Relaxed structures from a DFT study of the step TiCl3* → TiCl2* + Cl* (earlier: TiCl4 dissociates at its bond to Cl) on bare Mo(110)

They can include metastable forms, forms that only their symmetry keeps from distorting, and reference structures, such as a clean host or a free molecule. Many lattices were held, and may come from another functional. Learned potentials proposed many of the starting structures, and made any amorphous part.

A slab (4 Cl, 64 Mo and 1 Ti atoms), relaxed in r2SCAN+rVV10 with the first 32 atoms held:
69
Lattice="10.8912 0 0 -3.6304 10.2683 0 0 0 19" pbc="T T F"
Mo 0.908 1.284 4.75
Mo 3.63 1.284 4.75
Mo 6.353 1.284 4.75
Mo 9.076 1.284 4.75
Mo 0 3.851 4.75
Mo 2.723 3.851 4.75
Mo 5.446 3.851 4.75
Mo 8.168 3.851 4.75
Mo -0.908 6.418 4.75
Mo 1.815 6.418 4.75
Mo 4.538 6.418 4.75
Mo 7.261 6.418 4.75
Mo -1.815 8.985 4.75
Mo 0.908 8.985 4.75
Mo 3.63 8.985 4.75
Mo 6.353 8.985 4.75
Mo 0 0 6.973
Mo 2.723 0 6.973
Mo 5.446 0 6.973
Mo 8.168 0 6.973
Mo -0.908 2.567 6.973
Mo 1.815 2.567 6.973
Mo 4.538 2.567 6.973
Mo 7.261 2.567 6.973
Mo -1.815 5.134 6.973
Mo 0.908 5.134 6.973
Mo 3.63 5.134 6.973
Mo 6.353 5.134 6.973
Mo -2.723 7.701 6.973
Mo 0 7.701 6.973
Mo 2.723 7.701 6.973
Mo 5.446 7.701 6.973
Mo 0.898 1.286 9.177
Mo 3.62 1.294 9.214
Mo 6.354 1.29 9.173
Mo 9.055 1.271 9.189
Mo 5.441 3.848 9.218
Mo 0.02 3.865 9.181
Mo 2.732 3.851 9.21
Mo 8.17 3.851 9.185
Mo -0.927 6.411 9.182
Mo 1.814 6.433 9.222
Mo 4.543 6.432 9.18
Mo 7.256 6.412 9.2
Mo -1.815 8.98 9.207
Mo 0.913 8.989 9.216
Mo 3.617 8.969 9.206
Mo 6.35 8.981 9.206
Mo 2.61 0.031 11.322
Mo 8.121 0.047 11.346
Mo -0.872 2.606 11.292
Mo 0.828 5.149 11.293
Mo -1.811 5.15 11.338
Mo 6.361 5.172 11.293
Mo 2.788 7.605 11.345
Mo -2.653 7.693 11.319
Mo 5.491 7.706 11.326
Mo 5.391 0.04 11.357
Mo 4.587 2.472 11.351
Mo 1.81 2.584 11.403
Mo 7.26 2.597 11.43
Mo 3.577 5.172 11.361
Mo -0.022 7.734 11.387
Mo -3.598 10.252 11.39
Cl 3.339 3.477 13.287
Cl 1.504 8.585 13.268
Ti 8.945 1.61 13.352
Cl 5.789 9.54 13.492
Cl 7.179 2.96 14.009

A slab (4 Cl, 64 Mo and 1 Ti atoms), relaxed in rev-vdW-DF2 with the first 32 atoms held:
69
Lattice="10.8912 0 0 -3.6304 10.2683 0 0 0 19" pbc="T T F"
Mo 0.908 1.284 4.75
Mo 3.63 1.284 4.75
Mo 6.353 1.284 4.75
Mo 9.076 1.284 4.75
Mo 0 3.851 4.75
Mo 2.723 3.851 4.75
Mo 5.446 3.851 4.75
Mo 8.168 3.851 4.75
Mo -0.908 6.418 4.75
Mo 1.815 6.418 4.75
Mo 4.538 6.418 4.75
Mo 7.261 6.418 4.75
Mo -1.815 8.985 4.75
Mo 0.908 8.985 4.75
Mo 3.63 8.985 4.75
Mo 6.353 8.985 4.75
Mo 0 0 6.973
Mo 2.723 0 6.973
Mo 5.446 0 6.973
Mo 8.168 0 6.973
Mo -0.908 2.567 6.973
Mo 1.815 2.567 6.973
Mo 4.538 2.567 6.973
Mo 7.261 2.567 6.973
Mo -1.815 5.134 6.973
Mo 0.908 5.134 6.973
Mo 3.63 5.134 6.973
Mo 6.353 5.134 6.973
Mo -2.723 7.701 6.973
Mo 0 7.701 6.973
Mo 2.723 7.701 6.973
Mo 5.446 7.701 6.973
Mo 0.896 1.287 9.171
Mo 3.621 1.295 9.209
Mo 6.355 1.29 9.171
Mo 9.056 1.272 9.187
Mo 5.441 3.849 9.213
Mo 0.019 3.862 9.178
Mo 2.731 3.85 9.204
Mo 8.17 3.851 9.183
Mo -0.928 6.411 9.178
Mo 1.813 6.433 9.219
Mo 4.543 6.431 9.174
Mo 7.256 6.413 9.196
Mo -1.814 8.981 9.201
Mo 0.913 8.989 9.21
Mo 3.618 8.971 9.203
Mo 6.35 8.983 9.201
Mo 2.613 0.032 11.314
Mo 8.118 0.05 11.342
Mo 4.591 2.473 11.345
Mo -0.874 2.602 11.291
Mo -1.812 5.151 11.336
Mo 0.826 5.15 11.286
Mo 6.359 5.174 11.288
Mo 2.794 7.608 11.337
Mo -2.652 7.69 11.315
Mo 5.492 7.705 11.324
Mo 5.385 0.033 11.354
Mo 1.812 2.591 11.393
Mo 7.258 2.6 11.423
Mo 3.58 5.164 11.355
Mo -0.022 7.739 11.381
Mo -3.596 10.251 11.381
Ti 8.941 1.589 13.347
Cl 3.345 3.466 13.281
Cl 1.515 8.573 13.262
Cl 5.8 9.508 13.464
Cl 7.185 2.974 13.984

A slab (4 Cl, 64 Mo and 1 Ti atoms), relaxed in PBEsol with the first 32 atoms held:
69
Lattice="10.8912 0 0 -3.6304 10.2683 0 0 0 19" pbc="T T F"
Mo 0.908 1.284 4.75
Mo 3.63 1.284 4.75
Mo 6.353 1.284 4.75
Mo 9.076 1.284 4.75
Mo 0 3.851 4.75
Mo 2.723 3.851 4.75
Mo 5.446 3.851 4.75
Mo 8.168 3.851 4.75
Mo -0.908 6.418 4.75
Mo 1.815 6.418 4.75
Mo 4.538 6.418 4.75
Mo 7.261 6.418 4.75
Mo -1.815 8.985 4.75
Mo 0.908 8.985 4.75
Mo 3.63 8.985 4.75
Mo 6.353 8.985 4.75
Mo 0 0 6.973
Mo 2.723 0 6.973
Mo 5.446 0 6.973
Mo 8.168 0 6.973
Mo -0.908 2.567 6.973
Mo 1.815 2.567 6.973
Mo 4.538 2.567 6.973
Mo 7.261 2.567 6.973
Mo -1.815 5.134 6.973
Mo 0.908 5.134 6.973
Mo 3.63 5.134 6.973
Mo 6.353 5.134 6.973
Mo -2.723 7.701 6.973
Mo 0 7.701 6.973
Mo 2.723 7.701 6.973
Mo 5.446 7.701 6.973
Mo 0.898 1.287 9.143
Mo 6.355 1.29 9.145
Mo 3.62 1.295 9.185
Mo 9.057 1.272 9.159
Mo 5.442 3.85 9.191
Mo 0.02 3.864 9.155
Mo 2.731 3.851 9.178
Mo 8.169 3.851 9.159
Mo -0.929 6.41 9.152
Mo 1.811 6.432 9.194
Mo 4.545 6.432 9.151
Mo 7.256 6.413 9.173
Mo -1.815 8.981 9.178
Mo 0.913 8.991 9.184
Mo 3.617 8.97 9.178
Mo 6.349 8.983 9.177
Mo -0.875 2.604 11.233
Mo 0.825 5.149 11.237
Mo 6.364 5.175 11.239
Mo 2.611 0.03 11.265
Mo 5.381 0.033 11.3
Mo 8.117 0.052 11.285
Mo 4.589 2.474 11.293
Mo 1.814 2.591 11.336
Mo -1.81 5.154 11.283
Mo 3.577 5.165 11.298
Mo 2.789 7.607 11.284
Mo -2.648 7.688 11.263
Mo -0.024 7.74 11.325
Mo 5.495 7.705 11.273
Mo -3.59 10.248 11.33
Mo 7.26 2.602 11.378
Cl 3.334 3.469 13.181
Cl 1.502 8.574 13.163
Ti 8.95 1.57 13.26
Cl 5.808 9.5 13.333
Cl 7.216 2.948 13.905
